Computed values

RPBE on rescaled PBEsol geometries predicts that the surface step with line direction [3-31] on the (110) plane of molybdenum silicide MoSi2 (C11b, (1×1), step height one layer) (remark: not checked against measurements; fitted to a few narrow terraces) has a step-step repulsion coefficient A (in an energy per length of A/w² for terraces of width w) of 385 meV Å. LDA on rescaled PBEsol geometries gives the surface step with line direction [1-10] on the (110) plane of W (space group #229) (not reconstructed, height of one monolayer) (remark: not checked against measurements; not resolved from the numerical error) a step-step repulsion coefficient A (in an energy per length of A/w² for terraces of width w) of -209 meV Å.